{"formula": "ScNbO₄", "sg": "P4̄2₁m, No. 113", "xc": "r²SCAN", "weighted surface energy of the Wulff shape [J m⁻²]": 0.96, "Wulff area fraction of the main facet family [%]": 62, "Wulff shape flatness": 1, "elongation of the equilibrium crystal shape": 1.68, "sphericity of the equilibrium crystal shape": 0.87, "formation energy at a particle size of 5 nm [eV per atom]": -3.232}
{"formula": "SiH3N(CH3)2 at a temperature of 350 °C", "xc": "PBE-D3", "transition state energy ETS on the oxide surface [eV]": 0.10, "ΔEr on the oxide surface [eV]": -0.52, "log10 of the selectivity toward oxide": 4.17, "log10 of the saturation exposure for the hole, in Pa·s": 2.75}